Computed values

fluorinated monoclinic HfO2(-111), with 18.3 F per nm², surface Hf atom (bonded to 3 O and 5 F, and to N of the adsorbate; 1.6 Å below the adsorbate-free surface's top heavy atom) beside intact adsorbed Zr(NMe2)4, coverage 0.76 per nm² by HSE06 ΔSCF on r2SCAN+rVV10 geometries (remark: its lab check passed, but had no case like this; the surface is metastable, as it has a lower form; a bond of the surface opens; less sure, as electrons probably drifted into a level that the hole pulls down; less sure for a transition metal in a compound) -> Hf 4f7/2 relative binding energy (substrate line set to zero) 1.24 eV
hydroxylated monoclinic ZrO2(001) surface (7.5 bridging OH/nm²), Hf atom (in C6H18HfN3; bonded to 3 N, and to 3 O of the surface) of the adsorbed product of the step O-H* + Hf(NMe2)4 → O-Hf(NMe2)3* + HNMe2, coverage 0.93 per nm² by PBEsol ΔSCF on r2SCAN+rVV10 geometries (remark: not checked against measurements; the product may have lower forms; less sure for a transition metal in a compound) -> Hf 4f7/2 core-level shift referenced to Hf bound to 4 N in gaseous TDMAH 0.16 eV
hydroxylated bixbyite Y2O3(111) surface with 3.1 bridging OH groups per nm², Hf atom (in Cl3Hf; bonded to 3 Cl, and to 3 O of the surface) of reacted HfCl4 (split into Cl3Hf (on O and Y) and Cl (on Y)), coverage 0.52 per nm² by HSE06 ΔSCF on r2SCAN+rVV10 geometries (remark: not checked against measurements; other products may be lower; less sure for a transition metal in a compound) -> E_B(Hf 4f7/2) − E_B(Hf 4f7/2 of Hf bonded to 4 Cl in gas-phase HfCl4) -4.05 eV
amorphous SiO2 with 4.1 F per nm², Hf atom (bonded to 4 N, and to O of the surface) of intact adsorbed Hf(NEtMe)4, coverage 0.69 per nm² by PBEsol ΔSCF on r2SCAN+rVV10 geometries (remark: not checked against measurements; one small patch, and a learned potential made the glass; the surface is metastable, as it has a lower form; less sure for a transition metal in a compound) -> ΔE_B(Hf 4f7/2) relative to Hf with 4 N nearest neighbors in gas-phase Hf(NEtMe)4 1.04 eV